First-principles data

crystal, symmetry, system, method, remark, result, experiment
Cs2SnGeF2Br4, #6, -, DFT-HSE06, -, theoretical band gap 3.6 eV, -
GeS2, #122, "(110) biaxial strain, ε = -1.2%", MGGAC, -, theoretical band gap 3.6 eV, unstrained GeS2 (phase not stated): band gap 3.4 eV
Nb3S5Se, #156, -, rVV10, -, DOS within ~0.2 eV of EF 0.998 states/eV per atom; VRH shear modulus G 25.11 GPa; Young's modulus E in the Hill approximation 64.63 GPa; C11 161.8 GPa; C12 58.74 GPa; C13 11.95 GPa, -
PbSnSeTe, #10, -, GAM, -, V/N 34 Å³/atom, -
CaCu2SiO4, #121, -, DFT-PBEsol, -, V/N 12 Å³/atom, -
zirconium sulfide (ZrS2), #87, -, DFT-PBEsol, -, theoretical direct band gap 1.122 eV, -
BaCaGeS4, P21/m, -, DFT-r2SCAN, -, lattice parameter along the a axis 6.655 angstrom; b-axis length 6.760 angstrom; length of lattice vector c 8.394 angstrom; density ρ 3.492 g cm⁻³; avg. NN distance rNN 2.418 angstrom; angle between the a and c axes of the conventional cell 107.7 deg, -
HfSn2S6, R-3, at 1 GPa, optB88-vdW, doubtful: the gap is so narrow that the bands may be crossed or inverted, theoretical direct band gap 0.564 eV, -
LaNiO3, Imma, +0.75% shear strain between [010] and [001], DFT-PBEsol, without LO-TO splitting, highest phonon wavenumber at q = 0 (without LO–TO splitting) 606 1/cm, -
Ti2S4Br3Cl, P1, -, rVV10, without LO-TO splitting, highest phonon wavenumber at q = 0 (without LO–TO splitting) 551 1/cm, -
potassium cadmium arsenide (K4CdAs2), #166, -, DFT (LDA), -, theoretical band gap 0.7 eV, -
MgCd2InPd6Si2, R3m, -, DFT-PBEsol, -, V/N 16 Å³/atom, -